Computed values

With r²SCAN+rVV10, we obtain for the reaction O-SiH2(NHtBu)* + H2O → O-SiH2(OH)* + tBuNH2 (co-reactant's ligand exchange; following O-H* + SiH2(NHtBu)2 → O-SiH2(NHtBu)* + tBuNH2; the grafted Si is bonded to one O of the surface) on a-SiO2 with 4.1 OH/nm² (1.45 nm² slab cell) (remark: one patch of a glass that a learned potential made) a Bader charge of the reacting Si atom at the transition state of 3.04 e and a Bader charge of the reacting N atom at the transition state of -1.46 e.